Simulation summary

r2SCAN run on Mg3Co2Ru (Fd-3m) finished: mean atomic volume = 15.9 Å^3/atom
r2SCAN run on TbFeSi (No. 109) finished: ΔE_f = -0.44 eV per atom
r2SCAN run on rutile-type RuO₂ finished: largest local moment = 0.75 μ_B, magnetic polarization J = 0.00 T, magnitude of the spin polarisation P at the Fermi energy = 0.00 %, energy advantage of parallel spin alignment over the best alternative arrangement = -30 meV per magnetic atom
r2SCAN run on SbBSeS₃ (No. 14) finished: ρ = 3.33 g cm⁻³, energy above the convex hull of competing phases = 33 meV/atom, crystal binding energy relative to isolated atoms = 3.67 eV per atom
r2SCAN run on InGaO (No. 51) finished: mean atomic volume = 18.4 Å^3/atom
r2SCAN run on Hf₃Mn₄Ni₉ (No. 164) (remark: the magnetic order is undecided) finished: net spin moment = 0.43 μ_B/atom
r2SCAN run on Cs₁₂BaI₁₄ (No. 148), (11-20) surface plane finished: specific surface energy = 0.13 J m⁻²
LAK run on SrCaSi (F-43m) finished: net spin moment = 0.00 μ_B/atom
r2SCAN run on BaCu₃SbO₅ (No. 17) finished: mean atomic volume = 14.7 Å^3/atom
derived from G0W0 from HSE06 run on Cs₈MoAs₁₄O₄ (No. 5), start: HSE06 finished: one-shot GW bandgap correction ΔE_g on top of HSE06 = 0.75 eV
HSE06 run on La₂Tc₃O₉ (No. 74) finished: largest local moment = 1.57 μ_B, magnetic polarization J = 0.00 T, energy advantage of parallel spin alignment over the best alternative arrangement = -242 meV per magnetic atom
r2SCAN run on Mn₂Pd₂ZnGa (No. 123) finished: mean atomic volume = 14.4 Å^3/atom
PBEsol run on Tm2OsTe (P63/mmc) finished: elastic shear modulus = 34.1 GPa, Young's modulus (Y) = 90 GPa
r2SCAN run on Ti6IrCu (Pmna) finished: mean atomic volume = 15.6 Å^3/atom
r2SCAN+rVV10 run on B₂S₂O₉ (No. 5) finished: net spin moment = 0.00 μ_B/atom
r2SCAN+rVV10 run on Ti₂SiS₅ (No. 2) finished: ρ = 3.03 g cm⁻³, energy above the convex hull of competing phases = 68 meV/atom, crystal binding energy relative to isolated atoms = 5.01 eV per atom, density of states at the Fermi level = 0.16 per eV per atom
r2SCAN+rVV10 run on LiBiO₃ (No. 56) finished: ΔE_f = -1.40 eV per atom
r2SCAN run on MgCoC (No. 65) finished: largest local moment = 0.98 μ_B, magnetic polarization J = 0.00 T, magnitude of the spin polarisation P at the Fermi energy = 0.00 %, energy advantage of parallel spin alignment over the best alternative arrangement = -6 meV per magnetic atom
r2SCAN+U run on CaFeScO4 (Pnma) finished: ΔE_f = -2.96 eV per atom
r2SCAN+DMFT at 600 K with a fixed double counting run on CoPd2Te2 (Ibam), double counting: fixed, bands: r2scan, kelvin: 600 finished: magnetic-ion character at the poorer band edge in DMFT, set to 0 if gapless or if a wide band determines the gap = 0.00 %
r2SCAN run on W₄Cr (No. 166) finished: K_0 = 306 GPa
r2SCAN run on SnGeSi2 (I-42d) finished: mean atomic volume = 24.1 Å^3/atom
r2SCAN run on V₁₄Fe₃B₂ (No. 65) finished: net spin moment = 0.08 μ_B/atom
r2SCAN+U run on CaLa₃Mn₂TiNbO₁₂ (No. 1) finished: largest local moment = 4.20 μ_B